{"formula": "gray Se", "case": "neutral H interstitial, calculated in a cell of 27 atoms", "xc": "PBE+D3(BJ)", "remark": "doubtful: it relaxed to a cell whose proportions differ from the given one's by over 8%", "net spin magnetisation per cell [μB]": 0.333, "largest local magnetic moment (spin contribution) [μB]": 0.078}
{"formula": "MgCd2Zn2Te5", "sg": "R3m", "case": "(11-20) surface, 8.9 Å film", "xc": "PBEsol", "surface energy σ [J m⁻²]": 0.3}
{"formula": "Co3Pt5GeSi7", "sg": "Pm", "xc": "TPSS", "N(E) within ~0.4 eV of EF [states/eV per atom]": 0.252}
{"formula": "ZrGeS3Se", "sg": "P3m1", "xc": "PBE+D3(BJ)", "length of lattice vector a [Å]": 3.548, "lattice constant c [Å]": 11.68}
{"formula": "Re2N", "sg": "P6_3/mmc", "case": "F substituting for N, sublattice concentration 1/8", "xc": "PBEsol", "length of lattice vector a [Å]": 2.829, "lattice constant c [Å]": 10.01, "average of the 6 shortest interatomic distances from the doping site [Å]": 2.323, "lattice volume change on a per-atom basis [%]": 1.934}
{"formula": "NiCu7", "sg": "Fm-3m", "case": "neutral Ni-on-Cu antisite (next to 12 Cu), calculated in a cell of 32 atoms", "xc": "PBEsol", "N(E) within ~0.4 eV of EF [states/eV per atom]": 0.401}
{"formula": "Hf3CN2 (001)", "sg": "Immm", "case": "t_film = 9.6 Å", "xc": "SevenNet-l3i5 (machine-learned potential)", "surface energy σ [J m⁻²]": 1.9}
{"formula": "Sn2PbAu2Mg", "sg": "R3m", "case": "In substituting for Pb, sublattice concentration 1/4", "xc": "LDA", "remark": "doubtful: it includes the strain energy of another functional's geometry", "energy of substitution [eV]": -0.4}